DFT results

Nb2N in P-31m, Au on Nb's site / r²SCAN / Bader charge of Au -0.77 e / magnetic moment of Au 0 μB / relaxation volume 3.3 Å³ / shortest Au-N distance 2.41 Å / shortest Au-Nb distance 2.75 Å
Ge (germanium), gold on a lattice site (Au_Ge), at the measured lattice, charge +1, atom: Au with 4 Ge at 2.41 to 2.48 Å, part of the defect / r²SCAN (remark: the ground state's spin is unsure) / Bader charge of Au (ground state) -0.63 e
Ta2C in P-3m1, Au migration by the interstitial mechanism / r²SCAN / Bader charge of Au (in the lowest state) -1.74 e / magnetic moment of Au (in the lowest state) 0 μB / relaxation volume (in the lowest state) 22.6 Å³ / shortest Au-Ta distance (in the lowest state) 2.37 Å
excess Au atom in non-crystalline HfO₂, charge +2, mean over cells' lowest sites / r²SCAN (remark: a learned potential made the glass) / Bader charge of Au 0.79 e / net spin moment 1 μB